[BLYP] barium cadmium copper oxide BaCdCu4O6 in C2/m, #12 (remark: doubtful: the cell and its end members may not have kept one structure): energy of mixing from BaCu2O3 and CdCu2O3 in the Cmmm structure = 32.94 meV/atom